* aqueous Si(OSiH3)(OH)2-OSiH3 + F⁻ reaction (Si–O cleavage, SiO2 cluster model), 6 additional explicit water molecules, 1 M etchant, associative mechanism: ωB97M-V/C-PCM//B3LYP-D4 (remark: this method missed its lab check) Gibbs energy of activation at 25 °C taken as the largest increase from the reactants or any preceding minimum 53.3 kJ mol⁻¹, common logarithm of the transition-state theory (TST) rate per bond per second in 1 molar etchant at 25 °C 3.5
* attack of the HO2⁻ anion on the Si-N bond of the silicon nitride model cluster Si(NHSiH3)F2-NHSiH3 in aqueous solution, cleaving it with the O-O bond of the anion preserved, 3 additional explicit water molecules, 1 M etchant, associative mechanism: PBE0-D3(BJ)/SMD//B3LYP-D4 (remark: this method missed its lab check; ωB97M-V's Si-N barriers are far below those from measured etch rates) Gibbs energy of activation at 25 °C taken as the largest increase from the reactants or any preceding minimum 47.5 kJ mol⁻¹, common logarithm of the transition-state theory (TST) rate per bond per second in 1 molar etchant at 25 °C 4.5
* the aqueous cleavage of the Ti-O bond of Ti(OH)3-OTi(OH)3 (a cluster model of TiO2) by H3PO4, no further explicit waters, etchant at 1 mol/L, an alternative to the lowest path found, a path on which the metal first binds the new group: ωB97M-V/SMD//B3LYP-D4 (remark: this method missed its lab check; the metal has fewer neighbors than in many solids, so may react far more easily than its film; the metal may hold too few waters; ωB97M-V's barriers on metals are below measured ones; forms with a further bridge, which can be much lower, were left out) Gibbs energy of activation at 25 °C taken as the largest increase from the reactants or any preceding minimum 60.8 kJ mol⁻¹
* aq. HO2⁻ oxidation of Si(OH)3-Ge(SiH3)3 (Si-Ge bond, cluster model for SiGe), explicit solvation by 3 extra waters, 1 molar etchant, oxidation in more than one elementary step: LC-ωPBE-D3(BJ)/SMD//B3LYP-D4 (remark: this method missed its lab check; another path, with a much lower barrier, may be taken instead; ωB97M-V's barriers for Ge and SiGe are far above those from measured etch rates) Gibbs energy of activation at 25 °C taken as the largest increase from the reactants or any preceding minimum 60.9 kJ mol⁻¹, common logarithm of the transition-state theory (TST) rate per bond per second in 1 molar etchant at 25 °C 2.1
* H3O⁺-assisted hydrolysis of In(OH)2(H2O)–AsH2 (a cluster mimicking InAs) at the In–As bond in water, 6 additional explicit water molecules, 1 M etchant, hydrolysis: LC-ωPBE-D3(BJ)/SMD//B3LYP-D4 (remark: this method missed its lab check; the metal has fewer neighbors than in many solids, so may react far more easily than its film; the metal may hold too few waters; ωB97M-V's barriers on metals are below measured ones) Gibbs energy of activation at 25 °C taken as the largest increase from the reactants or any preceding minimum 74.2 kJ mol⁻¹, common logarithm of the transition-state theory (TST) rate per bond per second in 1 molar etchant at 25 °C -0.2
* the aqueous cleavage of the Si-N bond of Si(OH)3-NH2 (a cluster model of silicon nitride) by F⁻ with NH4⁺, 3 further explicit waters, etchant at 1 mol/L, its parts already together, a second alternative to the lowest path found, associative path: DLPNO-CCSD(T)/CBS//B3LYP-D4 plus ωB97M-V/SMD solvation (remark: this method missed its lab check; ωB97M-V's Si-N barriers are far below those from measured etch rates) Gibbs energy of activation at 25 °C taken as the largest increase from the reactants or any preceding minimum 47.6 kJ mol⁻¹
* aqueous WO2(OH)-OWO2OH + F⁻ reaction (W–O cleavage, WO3 cluster model), 3 addl. explicit H2O, 1 M etchant, alt. path (not lowest found), ligand association at the metal first: PBE0-D3(BJ)/SMD//B3LYP-D4 (remark: this method missed its lab check; the metal has fewer neighbors than in many solids, so may react far more easily than its film; the metal may hold too few waters; ωB97M-V's barriers on metals are below measured ones; forms with a further bridge, which can be much lower, were left out) Gibbs energy of activation at 25 °C taken as the largest increase from the reactants or any preceding minimum 51.9 kJ mol⁻¹
* Si–N bond cleavage in Si(OH)3-N(CH3)SiH3 (a cluster model of SiCN) by OH⁻ in aqueous solution, 3 additional explicit water molecules, 1 M etchant, associative mechanism: PBE0-D3(BJ)/SMD//B3LYP-D4 (remark: this method missed its lab check; ωB97M-V's Si-N barriers are far below those from measured etch rates) Gibbs energy of activation at 25 °C taken as the largest increase from the reactants or any preceding minimum 68.3 kJ mol⁻¹, common logarithm of the transition-state theory (TST) rate per bond per second in 1 molar etchant at 25 °C 0.8
* Si-H cleavage reaction between the OH⁻ anion and SiGe in aqueous media (cluster model: SiH(GeH3)(OH)-H), 3 additional explicit water molecules, 1 M etchant, associative mechanism: PBE0-D3(BJ)/SMD//B3LYP-D4 (remark: this method missed its lab check) Gibbs energy of activation at 25 °C taken as the largest increase from the reactants or any preceding minimum 59.8 kJ mol⁻¹, common logarithm of the transition-state theory (TST) rate per bond per second in 1 molar etchant at 25 °C 2.3
* the aqueous cleavage of the In-Sb bond of In(OH)2(H2O)-SbH2 (a cluster model of InSb) by acid hydrolysis with H3O⁺, 3 further explicit waters, etchant at 1 mol/L, hydrolysis: ωB97M-V/C-PCM//B3LYP-D4 (remark: this method missed its lab check; the metal has fewer neighbors than in many solids, so may react far more easily than its film; the metal may hold too few waters; ωB97M-V's barriers on metals are below measured ones) Gibbs energy of activation at 25 °C taken as the largest increase from the reactants or any preceding minimum 153.0 kJ mol⁻¹, common logarithm of the transition-state theory (TST) rate per bond per second in 1 molar etchant at 25 °C -14.0
* aqueous oxidation of the Si-B bond of SiH2(OH)-BH3⁻ (a cluster model of boron-doped silicon) by H2O2, 3 additional explicit water molecules, 1 M etchant, stepwise oxidation, alternative to the lowest pathway found: DLPNO-CCSD(T)/CBS//B3LYP-D4 plus ωB97M-V/SMD solvation (remark: this method missed its lab check) Gibbs energy of activation at 25 °C taken as the largest increase from the reactants or any preceding minimum 144.7 kJ mol⁻¹
* Si-Ge bond oxidation in SiGe (modeled as a SiF3-Ge(GeH3)3 cluster) by peracetic acid (PAA) in aqueous solution, 3 additional explicit water molecules, 1 M etchant, stepwise oxidation, alternative to the lowest pathway found: ωB97M-V/C-PCM//B3LYP-D4 (remark: this method missed its lab check; ωB97M-V's barriers for Ge and SiGe are far above those from measured etch rates) Gibbs energy of activation at 25 °C taken as the largest increase from the reactants or any preceding minimum 65.9 kJ mol⁻¹
* reaction of H3PO4 with InCl2(H2O)–AsH2 (model compound for InAs) that cleaves the In–As linkage in aqueous solution, 3 extra explicit H2O, [etchant] = 1 M, incoming ligand coordinates to the metal first: ωB97M-V/C-PCM//B3LYP-D4 (remark: this method missed its lab check; the metal has fewer neighbors than in many solids, so may react far more easily than its film; the metal may hold too few waters; ωB97M-V's barriers on metals are below measured ones) Gibbs energy of activation at 25 °C taken as the largest increase from the reactants or any preceding minimum 65.2 kJ mol⁻¹, common logarithm of the transition-state theory (TST) rate per bond per second in 1 molar etchant at 25 °C 1.4
* Hf–O bond cleavage in Hf(OH)3-OHf(OH)3 (a cluster model of HfO2) by HF together with H3O⁺ in aqueous solution, 3 additional explicit water molecules, 1 M preassociated etchant, incoming ligand binds to the metal first: r²SCAN-D4/SMD//B3LYP-D4 (remark: this method missed its lab check; the metal has fewer neighbors than in many solids, so may react far more easily than its film; the metal may hold too few waters; ωB97M-V's barriers on metals are below measured ones; forms with a further bridge, which can be much lower, were left out) Gibbs energy of activation at 25 °C taken as the largest increase from the reactants or any preceding minimum 49.6 kJ mol⁻¹, log₁₀(k_TST/s⁻¹) per bond (25 °C, [preassociated etchant] = 1 M) 4.1
* the aqueous cleavage of the Si-O bond of Si(CF3)(OH)2-OSiH3 (a cluster model of a low-k film or a silane's monolayer) by HF2⁻, 3 further explicit waters, etchant at 1 mol/L, associative path: ωB97M-V/SMD//B3LYP-D4 (remark: this method missed its lab check) Gibbs energy of activation at 25 °C taken as the largest increase from the reactants or any preceding minimum 32.1 kJ mol⁻¹, common logarithm of the transition-state theory (TST) rate per bond per second in 1 molar etchant at 25 °C 7.2
* aqueous oxidation of the Si-Sb bond of SiH2(OH)-SbH2 (a cluster model of antimony-doped silicon) by H2O2 with HF, alternative pathway (not the lowest found), stepwise oxidation, +3 explicit H2O, 1 M etchant preassociated: ωB97M-V/SMD//B3LYP-D4 (remark: this method missed its lab check) Gibbs energy of activation at 25 °C taken as the largest increase from the reactants or any preceding minimum 101.1 kJ mol⁻¹
* Si-O bond breaking by H2PO4⁻ (aqueous, SiO_xN_y cluster model Si(NH2)(OH)2-OSiH3), 3 additional explicit water molecules, 1 M etchant, associative pathway, not the lowest path found: r²SCAN-D4/SMD//B3LYP-D4 (remark: this method missed its lab check) Gibbs energy of activation at 25 °C taken as the largest increase from the reactants or any preceding minimum 76.4 kJ mol⁻¹
* aqueous cleavage of the Si-O bond of Si(OH)F2-OH by HO2⁻ (keeping its O-O bond), 3 additional explicit water molecules, 1 M etchant, associative mechanism: LC-ωPBE-D3(BJ)/SMD//B3LYP-D4 (remark: this method missed its lab check) activation free energy at 25 °C (largest rise from the reactants or any earlier minimum, on or off the pathway) 94.9 kJ mol⁻¹, common logarithm of the transition-state theory (TST) rate per bond per second in 1 molar etchant at 25 °C -3.8
* reaction of H3PO4 with Si(OH)3–OSiH3 (model compound for SiO2) that cleaves the Si–O linkage in aqueous solution, 2 additional explicit water molecules, 1 M etchant, associative mechanism: r²SCAN-D4/SMD//B3LYP-D4 (remark: this method missed its lab check) Gibbs energy of activation at 25 °C taken as the largest increase from the reactants or any preceding minimum 60.5 kJ mol⁻¹, common logarithm of the transition-state theory (TST) rate per bond per second in 1 molar etchant at 25 °C 2.2
* aq. HO2⁻ oxidation of Si(GeH3)(SiH3)(OH)-GeH3 (Si-Ge bond, cluster model for SiGe), explicit solvation by 3 extra waters, 1 molar etchant, oxidation in more than one elementary step: ωB97M-V/C-PCM//B3LYP-D4 (remark: this method missed its lab check; ωB97M-V's barriers for Ge and SiGe are far above those from measured etch rates) Gibbs energy of activation at 25 °C taken as the largest increase from the reactants or any preceding minimum 31.1 kJ mol⁻¹, common logarithm of the transition-state theory (TST) rate per bond per second in 1 molar etchant at 25 °C 7.3
* aqueous cleavage of the Si-N bond of Si(OPO(OH)2)(OH)2-NHSiH3 (a cluster model of nitride in phosphoric acid) by OH⁻ with N(CH3)4⁺, reactants plus 3 explicit H2O, preformed etchant complex conc. 1 M, associative mechanism: ωB97M-V/C-PCM//B3LYP-D4 (remark: this method missed its lab check; ωB97M-V's Si-N barriers are far below those from measured etch rates) Gibbs energy of activation at 25 °C taken as the largest increase from the reactants or any preceding minimum 79.6 kJ mol⁻¹, log₁₀(k_TST/s⁻¹) per bond (25 °C, [preassociated etchant] = 1 M) -1.1
* aqueous cleavage of the Ti-N bond of Ti(NH2)3-NHTi(NH2)3 (a cluster model of a nitrogen-rich nitride of Ti) by HO2⁻ (keeping its O-O bond), 3 extra explicit H2O, [etchant] = 1 M, incoming ligand coordinates to the metal first: PBE0-D3(BJ)/SMD//B3LYP-D4 (remark: this method missed its lab check; the metal has fewer neighbors than in many solids, so may react far more easily than its film; the metal may hold too few waters; ωB97M-V's barriers on metals are below measured ones; forms with a further bridge, which can be much lower, were left out) Gibbs energy of activation at 25 °C taken as the largest increase from the reactants or any preceding minimum 37.0 kJ mol⁻¹, common logarithm of the transition-state theory (TST) rate per bond per second in 1 molar etchant at 25 °C 6.3
* NH3-promoted hydrolytic cleavage of the Si–O bond of Si(NH2)(OH)2-OSiH3 (a cluster representing silicon oxynitride) in water, 3 additional explicit water molecules, 1 M etchant, associative pathway, not the lowest path found: PBE0-D3(BJ)/SMD//B3LYP-D4 (remark: this method missed its lab check) Gibbs energy of activation at 25 °C taken as the largest increase from the reactants or any preceding minimum 55.8 kJ mol⁻¹
* Si-N bond breaking by H2O in the water-solvated SiF3-NHBH2 cluster model of SiBN, neat H₂O, associative path, 3 added explicit H₂O: DLPNO-CCSD(T)/CBS//B3LYP-D4 plus ωB97M-V/SMD solvation (remark: this method missed its lab check; ωB97M-V's Si-N barriers are far below those from measured etch rates) Gibbs energy of activation at 25 °C taken as the largest increase from the reactants or any preceding minimum 61.7 kJ mol⁻¹, lg(k/s⁻¹) per bond from Eyring theory in pure H2O at 25 °C 2.0